Calculated properties

K₁₀Cu₃O₇ (P1); r2SCAN; ΔE_f: -1.1 eV atom⁻¹
barium zirconium selenide (BaZrSe₃) (R3̄); r²SCAN+rVV10; average volume per atom: 30 Å^3/atom
Rb₄OBr₂ (I4/mmm); derived from G0W0 with the Bethe-Salpeter equation (from r²SCAN); theoretical optical bandgap mismatch relative to a target of 3.9 eV: 2.03 eV
Rb₂LiCoBr₆ (P3̄m1); r²SCAN+rVV10; ΔE_f: -1.4 eV atom⁻¹
Tl2V2HBr5 (Cm); r²SCAN+U+rVV10; density: 5.74 g/cm3
Mg₂P₂O₇·3H₂O (P1); HSE06; theoretical band gap: 7.4 eV
ZrTaS₃ (P6₃22); r2SCAN; bulk modulus B_0: 100 GPa
CsMgAlCl₆ (F4̄3m); r²SCAN+rVV10; density: 2.85 g/cm3; E_coh per atom: 3.57 eV atom⁻¹